compound; space group; case; theory; density of states within about 0.2 eV of the Fermi level [states/eV per atom]
Mg3Y3PtSi2; P-62m, no. 189; (10-10)-oriented surface, 12.4-Å-thick slab; LDA; 0.457